{"compound": "N₂SnZr₃", "space_group": "P6₃/mmc", "method": "r2SCAN", "formation energy per atom [eV per atom]": -1.46}
{"compound": "Al₂Ti₃Zn₂", "space_group": "Cmmm", "method": "r2SCAN", "formation energy per atom [eV per atom]": -0.36}
{"compound": "Hf₃Ir₇Si₄", "space_group": "C2/m", "method": "r2SCAN", "formation energy per atom [eV per atom]": -1.01}
{"compound": "C₃H₉B₃Cl₉N₃Si₃", "space_group": "R3c", "method": "r2SCAN+rVV10", "formation energy per atom [eV per atom]": -0.90}
{"compound": "AsBaBiZn", "space_group": "I4/mmm", "method": "r2SCAN+rVV10", "formation energy per atom [eV per atom]": -0.79}
{"compound": "Au₂GdGe₂Sc", "space_group": "P3m1", "method": "r2SCAN", "formation energy per atom [eV per atom]": -0.83}
{"compound": "RhSi₂YZn", "space_group": "I-4m2", "method": "r2SCAN", "formation energy per atom [eV per atom]": -0.83}
{"compound": "AsCaCoFO₄", "space_group": "C2/c", "method": "r2SCAN+U", "formation energy per atom [eV per atom]": -2.29}
{"compound": "Ba2Fe2AlF11", "space_group": "P32", "method": "r2SCAN+U", "formation energy per atom [eV per atom]": -3.51}
{"compound": "IrLa₃Rh₂Sn₃", "space_group": "P-62m", "method": "r2SCAN", "formation energy per atom [eV per atom]": -0.92}
{"compound": "Fe₃IrP₂", "space_group": "Pmc2₁", "method": "r2SCAN", "formation energy per atom [eV per atom]": -0.30}
{"compound": "Ca₂MoO₆U", "space_group": "R3", "method": "r2SCAN+U", "formation energy per atom [eV per atom]": -3.11}